formula & system & functional & height gain of the HCl after 40.3 fs [Å] & height gain of the HCl after 85.3 fs [Å] & height gain of the HCl after 142.3 fs [Å] \\
\hline
hydroxylated monoclinic HfO2(-111), with 2.3 terminal OH and 2.3 bridging OH per nm², then modified (added HCl: 6.1 per nm²) & recoil ejection of HCl from the surface, kick along the outward normal to the group HCl as a whole, which has no covalent bonds to the surface and whose Cl is outermost, 1.31 nm² cell at 0 K, one trajectory after a recoil of 0.3374 eV & r2SCAN molecular dynamics & 0.52 & 1 & 1.51 \\